amorphous In-Zn-O with In:Zn = 1:2, O atom (bonded to 1 In and 3 Zn; 3.41 Å from the defect) at interstitial H (charge -1; as H on metal; nearest metals Zn at 1.6 Å, Zn at 1.7 Å, In at 2.8 Å, Zn at 2.8 Å and Zn at 3.3 Å); HSE06 on r2SCAN geometries (remark: such values missed their lab check; a learned potential made the glass; usually not the lowest form at this charge); ¹⁷O QCC (C_Q) 1.02 MHz
amorphous In-Zn oxide (In:Zn = 1:1), O atom (bonded to 3 In and 1 Zn; 3.12 Å from the defect) at interstitial H (charge +1; as a hydroxyl; nearest metals Zn at 2.2 Å, In at 2.6 Å, In at 2.7 Å, In at 2.7 Å and In at 2.9 Å); LAK on r2SCAN geometries (remark: such values missed their lab check; a learned potential made the glass); ¹⁷O QCC (C_Q) -1.63 MHz
amorphous In-Ga-Zn-O (In:Ga:Zn = 3:2:1), O atom (bonded to 2 In and 1 Ga; 2.71 Å from the defect) at an O vacancy holding one H (charge -1; as H on metal; the missing O was bonded to 2 In and 2 Ga; nearest metals Ga at 1.6 Å, In at 2.1 Å, Ga at 2.2 Å, In at 2.8 Å and Zn at 3.4 Å); LAK on r2SCAN geometries (remark: such values missed their lab check; a learned potential made the glass; it may ionize in a larger cell; metals trap two of the electrons, and in HSE06 such forms are almost never as stable as charge +1; the sign means little, as η is near 1); ¹⁷O QCC (C_Q) 4.52 MHz
amorphous In-Ga-O with In:Ga = 1:1, O atom (bonded to 3 Ga at 1.84 to 2.27 Å), melt-quench model no. 7, without defects; r2SCAN with semicore states (remark: such values missed their lab check; a learned potential made the glass); ¹⁷O QCC (C_Q) 4.52 MHz
amorphous Ga-Zn-O with Ga:Zn = 5:1, O atom (bonded to 3 Ga; to 3 Ga and 1 Zn without the defect; 2.87 Å from the defect) at an O vacancy holding two H (charge 0; as two H on metals; the missing O was bonded to 3 Ga; nearest metals Ga at 1.7 Å, Ga at 1.9 Å, Ga at 2.1 Å, Zn at 2.9 Å and Ga at 3.0 Å); LAK on r2SCAN geometries (remark: such values missed their lab check; a learned potential made the glass); ¹⁷O QCC (C_Q) 4.53 MHz
amorphous In-Ga-O with In:Ga = 2:1, O atom (bonded to 2 In and 1 Ga; 2.77 Å from the defect) at two interstitial H from a split H2 (charge 0; as one H on metal and a hydroxyl; the metals nearest to either H are In at 1.7 Å, Ga at 2.5 Å, In at 2.7 Å, In at 2.8 Å and In at 3.0 Å); LAK on r2SCAN geometries (remark: such values missed their lab check; a learned potential made the glass); ¹⁷O QCC (C_Q) 4.25 MHz
amorphous In2O3, O atom (bonded to 3 In at 2.05 to 2.21 Å), defect-free, quenched sample 7; r2SCAN with semicore states (remark: such values missed their lab check; a learned potential made the glass); ¹⁷O QCC (C_Q) -5.16 MHz
amorphous In-Ga-Zn oxide (In:Ga:Zn = 1:4:1), O atom (bonded to 3 Ga at 1.84 to 1.91 Å), defect-free, quenched sample 5; r2SCAN with semicore states (remark: such values missed their lab check; a learned potential made the glass); ¹⁷O QCC (C_Q) 6.13 MHz
amorphous In-Ga-Zn-O (In:Ga:Zn = 2:3:1), O atom (bonded to 1 In and 2 Ga; 3.73 Å from the defect) at an O vacancy (charge 0; the missing O was bonded to 1 In, 1 Ga and 1 Zn; nearest metals In at 1.8 Å, Ga at 2.0 Å, Zn at 2.2 Å, In at 3.3 Å and In at 3.5 Å); HSE06 on r2SCAN geometries (remark: such values missed their lab check; a learned potential made the glass; includes a lasting rearrangement of the glass); ¹⁷O QCC (C_Q) 4.75 MHz
amorphous In-Ga-Zn oxide (In:Ga:Zn = 3:1:1), O atom (bonded to 3 In at 2.08 to 2.18 Å), defect-free, quenched sample 7; r2SCAN with semicore states (remark: such values missed their lab check; a learned potential made the glass); ¹⁷O QCC (C_Q) 4.66 MHz
amorphous Ga-Zn oxide (Ga:Zn = 1:2), O atom (bonded to 2 Ga and 2 Zn; 2.85 Å from the defect) at an O vacancy holding two H (charge +2; as one H on metal and a hydroxyl; the missing O was bonded to 2 Ga and 1 Zn; nearest metals Ga at 1.9 Å, Ga at 1.9 Å, Ga at 2.9 Å, Zn at 3.0 Å and Zn at 3.3 Å); HSE06 on r2SCAN geometries (remark: such values missed their lab check; a learned potential made the glass); ¹⁷O QCC (C_Q) -1.72 MHz
amorphous In-Ga-O with In:Ga = 1:2, O atom (bonded to 3 Ga; 3.79 Å from the defect) at an O vacancy holding one H (charge -1; as H on metal; the missing O was bonded to 1 In and 2 Ga; nearest metals Ga at 1.6 Å, In at 1.7 Å, Ga at 2.1 Å, Ga at 3.2 Å and Ga at 3.8 Å); HSE06 on r2SCAN geometries (remark: such values missed their lab check; a learned potential made the glass; metals trap two of the electrons, and in HSE06 such forms are almost never as stable as charge +1); ¹⁷O QCC (C_Q) 6.80 MHz
amorphous Ga-Zn oxide (Ga:Zn = 1:1), O atom (bonded to 3 Ga; 2.88 Å from the defect) at an O vacancy (charge 0; the missing O was bonded to 1 Ga and 2 Zn; nearest metals Ga at 1.4 Å, Zn at 1.5 Å, Zn at 1.8 Å, Ga at 3.3 Å and Ga at 3.4 Å); LAK on r2SCAN geometries (remark: such values missed their lab check; a learned potential made the glass); ¹⁷O QCC (C_Q) 5.26 MHz
amorphous In-Zn-O with In:Zn = 1:3, O atom (bonded to 1 In and 3 Zn; 3.75 Å from the defect) at interstitial H (charge +1; as a hydroxyl; nearest metals Zn at 2.4 Å, Zn at 2.4 Å, Zn at 2.6 Å, Zn at 2.6 Å and In at 2.6 Å); HSE06 on r2SCAN geometries (remark: such values missed their lab check; a learned potential made the glass); ¹⁷O QCC (C_Q) 1.72 MHz
amorphous In-Ga-Zn-O (In:Ga:Zn = 10:1:1), O atom (bonded to 3 In; 3.05 Å from the defect) at interstitial H (charge +1; as a hydroxyl; nearest metals Zn at 2.5 Å, In at 2.8 Å, In at 2.9 Å, In at 3.0 Å and In at 3.0 Å); HSE06 on r2SCAN geometries (remark: such values missed their lab check; a learned potential made the glass; the structure isn't a minimum in HSE06; includes a lasting rearrangement of the glass); ¹⁷O QCC (C_Q) 3.75 MHz
amorphous In-Ga-Zn-O (In:Ga:Zn = 1:2:1), O atom (bonded to 1 Ga and 3 Zn; 3.68 Å from the defect) at an O vacancy (charge +2; the missing O was bonded to 1 In, 2 Ga and 1 Zn; nearest metals In at 2.2 Å, Ga at 2.3 Å, Ga at 2.3 Å, Zn at 2.4 Å and Ga at 3.2 Å); DFT-r2SCAN (remark: such values missed their lab check; a learned potential made the glass; includes a lasting rearrangement of the glass); ¹⁷O QCC (C_Q) -3.35 MHz; asymmetry parameter η of the electric field gradient tensor 0.52
amorphous In-Ga-Zn-O (In:Ga:Zn = 1:3:6), O atom (bonded to 2 Ga and 2 Zn at 1.85 to 2.25 Å), melt-quench model no. 8, without defects; r2SCAN with semicore states (remark: such values missed their lab check; a learned potential made the glass); ¹⁷O QCC (C_Q) -2.42 MHz
amorphous In-Ga-Zn oxide (In:Ga:Zn = 1:3:2), O atom (bonded to 3 Ga; to 1 In and 2 Ga without the defect; 2.54 Å from the defect) at interstitial H (charge -1; as H on metal; nearest metals Ga at 1.8 Å, In at 1.9 Å, Ga at 3.1 Å, Ga at 3.3 Å and Ga at 3.3 Å); DFT-r2SCAN (remark: such values missed their lab check; a learned potential made the glass; usually not the lowest form at this charge; includes a lasting rearrangement of the glass); ¹⁷O QCC (C_Q) 3.54 MHz; asymmetry parameter η of the electric field gradient tensor 0.45
amorphous In-Ga-Zn-O (In:Ga:Zn = 2:1:3), O atom (bonded to 1 In, 1 Ga and 1 Zn at 1.81 to 2.12 Å), melt-quench model no. 4, without defects; r2SCAN with semicore states (remark: such values missed their lab check; a learned potential made the glass); ¹⁷O QCC (C_Q) 4.46 MHz
amorphous In-Ga-O with In:Ga = 1:5, O atom (bonded to 1 In and 2 Ga; 3.05 Å from the defect) at an O vacancy (charge 0; the missing O was bonded to 3 Ga; nearest metals Ga at 1.5 Å, Ga at 1.6 Å, Ga at 2.1 Å, Ga at 3.3 Å and Ga at 3.4 Å); LAK on r2SCAN geometries (remark: such values missed their lab check; a learned potential made the glass; the sign means little, as η is near 1); ¹⁷O QCC (C_Q) 3.51 MHz
a-InGaZnO4 obtained at a quenching rate of 3 K ps⁻¹, O atom (bonded to 1 In, 1 Ga and 1 Zn; 2.92 Å from the defect) at an O vacancy holding one H (charge +1; as H on metal; the missing O was bonded to 1 In, 1 Ga and 1 Zn; nearest metals Zn at 1.8 Å, In at 2.0 Å, Ga at 2.5 Å, Ga at 3.3 Å and In at 3.7 Å); HSE06 on r2SCAN geometries (remark: such values missed their lab check; a learned potential made the glass; the sign means little, as η is near 1); ¹⁷O QCC (C_Q) 3.59 MHz
amorphous Ga-Zn-O with Ga:Zn = 2:1, O atom (bonded to 2 Ga; 3.61 Å from the defect) at interstitial H (charge -1; as H on metal; nearest metals Zn at 1.6 Å, Ga at 1.8 Å, Ga at 2.9 Å, Zn at 3.1 Å and Zn at 3.2 Å); HSE06 on r2SCAN geometries (remark: such values missed their lab check; a learned potential made the glass; usually not the lowest form at this charge); ¹⁷O QCC (C_Q) -6.99 MHz
amorphous In-Zn-O with In:Zn = 5:1, O atom (bonded to 4 In; 3.08 Å from the defect) at an O vacancy holding two H (charge 0; as two H on metals; the missing O was bonded to 2 In and 1 Zn; nearest metals Zn at 2.0 Å, In at 2.2 Å, In at 2.5 Å, Zn at 2.7 Å and In at 3.5 Å); HSE06 on r2SCAN geometries (remark: such values missed their lab check; a learned potential made the glass; includes a lasting rearrangement of the glass); ¹⁷O QCC (C_Q) -2.01 MHz
amorphous In-Ga-Zn-O (In:Ga:Zn = 1:1:2), O atom (bonded to 1 In, 1 Ga and 1 Zn; 2.78 Å from the defect) at an O vacancy with one H 2.1 Å away (charge -1; as H on metal; the missing O was bonded to 2 Ga and 1 Zn; the metals nearest to the vacant site are Ga at 1.4 Å, Ga at 1.4 Å, Zn at 2.1 Å, In at 3.1 Å and Zn at 3.1 Å); HSE06 on r2SCAN geometries (remark: such values missed their lab check; a learned potential made the glass; metals trap two of the electrons, and in HSE06 such forms are almost never as stable as charge +1); ¹⁷O QCC (C_Q) 5.36 MHz